crystal, system, functional, remark, post-adsorption work function φ [eV]
"Ru(0001), with a full layer of H in fcc hollows", "adsorbed atomic Cl, coverage 0.99 per nm²", r2SCAN on r2SCAN+rVV10 geometries, -, 5.01
bare RuAl(110) surface, "intact adsorbed SiH3Cl, adsorbed at a surface density of 1.00 × 10¹⁴ per cm²", r2SCAN on r2SCAN+rVV10 geometries, "at best metastable, as a reacted form is lower", 4.13
adsorbate-free Mo (110) facet, "reacted GeH4 (split into GeH (on Mo) and 3 × H (on Mo)), adsorbed at a surface density of 0.89 × 10¹⁴ per cm²", r2SCAN on r2SCAN+rVV10 geometries, other products may be lower, 4.63
adsorbate-free W (110) facet, "reacted MeSH (split into CH3S (on W) and H (on W)), adsorbed at a surface density of 0.88 × 10¹⁴ per cm²", r2SCAN on r2SCAN+rVV10 geometries, other products may be lower, 4.15